With DFT (PBEsol), we obtain for an ultrathin sheet of C (-2% in-plane uniaxial strain perpendicular to the shortest lattice vector) (remark: doubtful: the k-mesh, or the interpolation on it, may be too coarse) an E_strain of 10.72 meV per atom and a 2D uniaxial stress σ (positive in tension) of -6.884 N/m.

With MACE-MPA-0 (machine-learned potential), we obtain for an ultrathin sheet of VMoS4 (+1% in-plane uniaxial strain perpendicular to the shortest lattice vector) an E_strain of 1.018 meV per atom and a 2D uniaxial stress σ (positive in tension) of 1.109 N/m.

Calculations on Ti2Nb3N5 (R-3m) (+1% biaxial strain in the (11-20) plane, other dimensions held) with MACE-MPA-0 (machine-learned potential) yield an E_strain of 4.066 meV per atom and an average of the two in-plane principal stresses (tension taken as positive) of 6.122 GPa.

Calculations on CuCo7 (C2/m, monoclinic) (uniaxial strain ∥ [001]: +1%) with MEAM (force field) yield an E_strain of 0.640 meV per atom and a uniaxial tensile stress (negative in compression) of 1.765 GPa.

With r2SCAN meta-GGA, we obtain for ZnMgO2 (P-4m2, tetragonal) (biaxially strained by -1% in the (001) plane) an E_strain of 0.815 meV per atom and an average of the two in-plane principal stresses (tension taken as positive) of -1.045 GPa.

With rigid-ion Morse (force field), we obtain for TiZrBa2O6 (P4/mmm, tetragonal) (biaxially strained by +1% in the (110) plane) an E_strain of 2.462 meV per atom and an average of the two in-plane principal stresses (tension taken as positive) of 2.807 GPa.

Calculations on MgSn2O3 (P21/m) (-1.2% uniaxial strain along [010]) with PBE+D3(BJ) yield an E_strain of 0.335 meV per atom and a uniaxial tensile stress (negative in compression) of -0.531 GPa.

With PET-MAD-S 1.6 (machine-learned potential), we obtain for ThCr2Si2-type Pd2SrSb2 (I4/mmm, tetragonal) (biaxially strained by +0.75% in the (001) plane) an E_strain of 0.684 meV per atom and an average of the two in-plane principal stresses (tension taken as positive) of 0.616 GPa.

Calculations on AlInP2 (P3m1, trigonal) (+1% (0001) biaxial strain, out-of-plane dimension fixed) with GFN1-xTB (tight binding) yield an E_strain of 2.159 meV per atom and an average of the two in-plane principal stresses (tension taken as positive) of 1.488 GPa.

Calculations on Cr2S3 (R-3) (+0.8% uniaxial strain along [0001]) with CHGNet 0.3.0 (machine-learned potential) yield an E_strain of 0.146 meV per atom and a uniaxial tensile stress (negative in compression) of 0.377 GPa.

With PBE+D3(BJ), we obtain for Mo2Se3Te (P3m1) (-1.5% biaxial strain in the (0001) plane) an E_strain of 6.382 meV per atom and an average of the two in-plane principal stresses (tension taken as positive) of -3.244 GPa.

With PET-MAD-S 1.6 (machine-learned potential), we obtain for AlAgS2 (P3m1, trigonal) (uniaxial strain ∥ [1-100]: -1%) an E_strain of 0.522 meV per atom and a uniaxial tensile stress (negative in compression) of -0.953 GPa.

With LAK, we obtain for ZnMgTe2 (P3m1, trigonal) (biaxially strained by +3% in the (11-20) plane) an E_strain of 14.06 meV per atom and an average of the two in-plane principal stresses (tension taken as positive) of 2.220 GPa.

Calculations on WC-type ZrTe (biaxially strained by +1.5% in the (0001) plane) with MACE-MPA-0 (machine-learned potential) yield an E_strain of 4.869 meV per atom and an average of the two in-plane principal stresses (tension taken as positive) of 2.166 GPa.

Calculations on TiZrPbSrO6 (P4mm, tetragonal) (uniaxial strain ∥ [001]: +3%) with DFT (PBEsol) yield an E_strain of 2.783 meV per atom and a uniaxial tensile stress (negative in compression) of 2.151 GPa.

Calculations on 2H-WSe2 (biaxially strained by -0.5% in the (0001) plane) with MACE-MPA-0+D3(BJ) (machine-learned potential) yield an E_strain of 0.704 meV per atom and an average of the two in-plane principal stresses (tension taken as positive) of -1.114 GPa.

With SevenNet-0 (machine-learned potential), we obtain for Si4GeC3 (P-43m, cubic) (biaxially strained by -1% in the (110) plane) an E_strain of 1.872 meV per atom and an average of the two in-plane principal stresses (tension taken as positive) of -2.362 GPa.

Calculations on rutile TiO2 (P42/mnm) (-0.75% biaxial strain in the (001) plane) with DFT (PBE) yield an E_strain of 1.260 meV per atom and an average of the two in-plane principal stresses (tension taken as positive) of -2.580 GPa.

With MACE-MPA-0 (machine-learned potential), we obtain for V2TiZrN4 (P2/m, monoclinic) (biaxially strained by +1.2% in the (001) plane) an E_strain of 2.922 meV per atom and an average of the two in-plane principal stresses (tension taken as positive) of 3.977 GPa.

With optB88-vdW, we obtain for InAlO3 (R32) (+1.5% uniaxial strain along [0001]) an E_strain of 1.816 meV per atom and a uniaxial tensile stress (negative in compression) of 3.540 GPa.

With DFT-LDA, we obtain for zinc-blende GaSb (F-43m, cubic) (biaxially strained by +1.6% in the (110) plane) an E_strain of 4.630 meV per atom and an average of the two in-plane principal stresses (tension taken as positive) of 1.744 GPa.

Calculations on beta-PtI2 (P21/c) (+4.5% shear strain between [100] and [010]) with rev-vdW-DF2 yield an E_strain of 3.724 meV per atom and a shearing stress (τ) of 0.829 GPa.

With MACE-MPA-0 (machine-learned potential), we obtain for PtFeLaGe2 (I-4m2, tetragonal) (biaxially strained by +3% in the (001) plane) an E_strain of 11.16 meV per atom and an average of the two in-plane principal stresses (tension taken as positive) of 3.073 GPa.

Calculations on beta′-AgMg (+1.5% (111) biaxial strain, out-of-plane dimension fixed) with SevenNet-0 (machine-learned potential) yield an E_strain of 3.383 meV per atom and an average of the two in-plane principal stresses (tension taken as positive) of 1.862 GPa.

Calculations on Ga5P2As2Sb (R3m, rhombohedral) (biaxially strained by -1.5% in the (0001) plane) with PET-OMAD-S (machine-learned potential) yield an E_strain of 4.608 meV per atom and an average of the two in-plane principal stresses (tension taken as positive) of -2.209 GPa.

Calculations on CoMn2O3 (Immm, orthorhombic) (biaxially strained by -0.8% in the (001) plane) with MACE-MPA-0 (machine-learned potential) yield an E_strain of 1.201 meV per atom and an average of the two in-plane principal stresses (tension taken as positive) of -2.136 GPa.

Calculations on GeBi4Te7 (P-3m1, trigonal) (uniaxial strain ∥ [1-100]: -0.75%) with GFN1-xTB (tight binding) yield an E_strain of 0.166 meV per atom and a uniaxial tensile stress (negative in compression) of -0.282 GPa.

With rigid-ion Morse (force field), we obtain for argutite (GeO2) (biaxially strained by +2.25% in the (001) plane) an E_strain of 13.54 meV per atom and an average of the two in-plane principal stresses (tension taken as positive) of 9.671 GPa.

With PET-OMAD-S (machine-learned potential), we obtain for In2AuPd2Ag (P3m1, trigonal) (biaxially strained by +1.6% in the (11-20) plane) an E_strain of 4.552 meV per atom and an average of the two in-plane principal stresses (tension taken as positive) of 2.554 GPa.

With DFT (PBEsol), we obtain for PTaO4 (Cmmm, orthorhombic) (uniaxial strain ∥ [010]: +3%) an E_strain of 17.95 meV per atom and a uniaxial tensile stress (negative in compression) of 19.93 GPa.

Calculations on InRbCs2F6 (Fm-3m, cubic) ([111] axis strained by -4.5%, remaining dimensions unchanged) with DFT (PBEsol) yield an E_strain of 6.300 meV per atom and a uniaxial tensile stress (negative in compression) of -2.281 GPa.

Calculations on GeSiO4 (C222_1, orthorhombic) ([001] axis strained by +2%, remaining dimensions unchanged) with PET-OMat-S (machine-learned potential) yield an E_strain of 0.758 meV per atom and a uniaxial tensile stress (negative in compression) of 0.827 GPa.